Simulation summary

hexagonal Ag2BrI (space group P63mc), sheet, layer count 3 by r2SCAN+D3(BJ) (remark: doubtful) -> E_vac − E_CBM 5.00 eV
MgPb4S4Se (space group Imm2), (100) surface, 8.1 Å film by HSE06 -> E_vac − E_CBM 2.86 eV
Hf2S2Se4Zr, neutral Hf monovacancy (V_{Hf}) in a sheet, 27-atom supercell by PBEsol (remark: doubtful: the cell, or its vacuum, may be too small for this result) -> E_vac − E_CBM 5.80 eV
monoclinic Al2InN4Sc (space group C2/m), (0 1 0) face, film 6.1 angstroms in thickness by HSE06 -> E_vac − E_CBM 3.22 eV
tetragonal AsIn5Sb4 (space group I-4), (1 0 0) face, film 5.1 angstroms in thickness by PBEsol -> E_vac − E_CBM 4.14 eV
tetragonal aluminum nitride (space group P42/mnm), (1 1 0) face, film 9.4 angstroms in thickness by HSE12s -> E_vac − E_CBM 2.93 eV [lab value: AlN (P63mc): electron affinity 1.9 eV]
monoclinic Al4AsPSb2 (space group Cm), (0 1 0) face, film 10.4 angstroms in thickness by TASK -> E_vac − E_CBM 4.08 eV
Cu2ZrS3 (space group P21/m), sheet, 1 layer by r2SCAN+D3(BJ) -> E_vac − E_CBM 4.61 eV
monoclinic AgAsO3 (space group C2/m), (1 1 0) face, film 4.1 angstroms in thickness by TASK -> E_vac − E_CBM 3.57 eV
Ge3N4O3Y2, (100) film, ≈8-Å-thick layer with the outermost N substituted by P, indices in the ordered crystal's lattice basis by r2SCAN -> E_vac − E_CBM 5.24 eV
trigonal Ba2S3Sr (space group P-3m1), (10-10) face, film 3.8 angstroms in thickness by AM05 -> E_vac − E_CBM 1.33 eV
KSnH (space group P21/m), (010) surface, 6.9 Å film by r2SCAN+SOC -> E_vac − E_CBM 1.36 eV
monoclinic Ca4O5Sr (space group C2/m), (0 1 0) face, film 5.1 angstroms in thickness by HISS -> E_vac − E_CBM 1.31 eV
monoclinic MgO4Zn3 (space group C2/m), (0 0 1) face, film 11.1 angstroms in thickness by HSE06 -> E_vac − E_CBM 3.49 eV
orthorhombic Pb3S2Se (space group Immm), (0 1 0) face, film 12.0 angstroms in thickness by HSE06 -> E_vac − E_CBM 2.96 eV
rhombohedral CaHSbZn (space group R-3m), (11-20) face, film 6.5 angstroms in thickness by TM -> E_vac − E_CBM 3.52 eV
Hf2Ti2SnS10, Te substituting for S (next to 1 Sn and 2 Ti) in a sheet, 1 in 30 by HISS -> E_vac − E_CBM 5.37 eV
orthorhombic perovskite bismuth indate (space group Pna21), (0 1 0) face, film 5.6 angstroms in thickness by r2SCAN -> E_vac − E_CBM 2.39 eV
orthorhombic AlCsH2 (space group Cmcm), (1 0 0) face, film 8.9 angstroms in thickness by r2SCAN+SOC -> E_vac − E_CBM 1.92 eV
SnGe3 (space group C2), (100) surface, 4.2 Å film, hydrogen-capped by BEEF-vdW -> E_vac − E_CBM 3.51 eV
rhombohedral CdHg3Te4 (space group R3m), (11-20) face, film 11.5 angstroms in thickness by r2SCAN+D3(BJ)-ATM -> E_vac − E_CBM 4.34 eV
tetragonal AgAlSe4Zn2 (space group I-42m), (1 0 0) face, film 14.4 angstroms in thickness by HISS -> E_vac − E_CBM 4.48 eV
orthorhombic La2MgO4 (space group Cmce), (1 1 0) face, film 12.5 angstroms in thickness by LAK -> E_vac − E_CBM 1.39 eV
monoclinic Al4AsGaP4 (space group Cm), (0 1 0) face, film 3.9 angstroms in thickness by HSE06 -> E_vac − E_CBM 3.49 eV